[r2SCAN meta-GGA] YSc2AlN4 [R-3m]: length of lattice vector a = 3.187 Å, length of lattice vector c = 31.09 Å
[r2SCAN+D3(BJ)] TaMo3Se6Te2 [P1, #1], I_Te (next to 1 Mo and 2 Ta), sublattice concentration 1/4: length of lattice vector a = 3.399 Å, b = 5.876 Å, length of lattice vector c = 13.69 Å, avg. dopant–NN distance (3 neighbors) = 2.779 Å, volume change per atom = -0.038 %
[r2SCAN meta-GGA] lithium gold carbide (LiAuC2) [P-6m2, #187]: length of lattice vector a = 3.785 Å, length of lattice vector c = 5.201 Å
[r2SCAN+rVV10] orthorhombic CuGeO3 [Pmma], Bi substituting for Cu, 1 in 6 (remark: not the ground state): length of lattice vector a = 7.726 Å, b = 3.029 Å, length of lattice vector c = 5.011 Å, avg. dopant–NN distance (4 neighbors) = 2.259 Å, volume change per atom = 0.643 %
[r2SCAN meta-GGA] CrCo8 intermetallic [I4/mmm, #139], Al_Co (next to 11 Co and 1 Cr), sublattice concentration 1/24 (remark: doubtful): length of lattice vector a = 7.526 Å, length of lattice vector c = 3.559 Å, avg. dopant–NN distance (12 neighbors) = 2.539 Å, volume change per atom = 1.473 %
[r2SCAN meta-GGA] RbSr2O6I [R-3, #148]: length of lattice vector a = 6.297 Å, length of lattice vector c = 14.43 Å
[r2SCAN+D3(BJ)] SbP5 [Cm, #8]: length of lattice vector a = 12.99 Å, b = 3.505 Å, length of lattice vector c = 5.612 Å
[DFT (PBEsol)] barium cadmium hydride (Ba2CdH6) [I4/mmm, #139]: length of lattice vector a = 4.171 Å, length of lattice vector c = 14.56 Å
[HSE06 hybrid DFT] Ca3Ag2F8 [P2/m]: length of lattice vector a = 6.839 Å, b = 3.659 Å, length of lattice vector c = 9.690 Å, density = 3.342 g/cm3, avg. NN distance r_NN = 2.271 Å, ∠(a, c) of the conventional cell = 89.55 degrees
[r2SCAN meta-GGA] kyanite (Al2SiO5), Be_Si (site 1 of 2), sublattice concentration 1/4: length of lattice vector a = 5.557 Å, b = 7.100 Å, length of lattice vector c = 7.878 Å, avg. dopant–NN distance (4 neighbors) = 1.644 Å, volume change per atom = -0.451 %
[r2SCAN meta-GGA] H2CuFe2As2O10 [P-1, #2], Sn_As, sublattice concentration 1/4 (remark: not the ground state): length of lattice vector a = 5.186 Å, b = 5.291 Å, length of lattice vector c = 7.593 Å, avg. dopant–NN distance (4 neighbors) = 1.949 Å, volume change per atom = 1.525 %
[r2SCAN meta-GGA] NiAs-type SnCu, Rh_Sn, sublattice concentration 1/16: length of lattice vector a = 4.109 Å, length of lattice vector c = 5.008 Å, avg. dopant–NN distance (6 neighbors) = 2.631 Å, volume change per atom = -1.754 %